Task: estimate the r2SCAN+rVV10 result for the Sb_P defect (site 1 of 6) in In4Ga3P6As (space group R3m, No. 160) (1 out of 18).
Answer: calculated widest gap near the Fermi level 0.672 eV and calculated gap between filled and empty levels 0.672 eV

Task: estimate the HSE06+D3(BJ) result for ordered HfS0.5Te1.5 (space group P-3m1, No. 164).
Answer: calculated band gap 0.00 eV

Task: estimate the DFT-HSE06 result for a neutral Zr vacancy (site 1 of 3) in Zr2S3 (space group C2/m) (30-atom cell, S-rich) (remark: doubtful: it includes the strain energy of another functional's geometry).
Answer: formation energy -1.51 eV

Task: estimate the EAM (force field) result for intermetallic Ta10CuPd (space group P-1, No. 2).
Answer: transverse speed of sound in a polycrystal 1.936 km/s and elastic Debye temperature 249.2 K

Task: estimate the PBEsol+D3(BJ) result for the Ge_Bi defect in Ga2AsBi (space group I-42d, No. 122) (Ge doping level: 25%).
Answer: calculated gap between filled and empty levels 0.000 eV

Task: estimate the vdW-DF2 result for the (010) facet of tin zinc oxide (SnZnO2) (space group Pm, No. 6) (11.9 Å thin film) (remark: doubtful: it includes the strain energy of another functional's geometry).
Answer: surface energy 0.42 J/m²

Q: What does AM05 give for the (100) beta-RbCrCl3 surface (12.0 Å thin film) (remark: not the ground state)?
A: The largest spin moment on one atom is 3.842 μB.

Task: estimate the PET-OMat-S (machine-learned potential) result for the Zr_Sc defect (site 2 of 2) in scandium cadmium tin oxide (Sc2CdSnO6) (space group R3, No. 146) (1 out of 8).
Answer: substitution energy -0.01 eV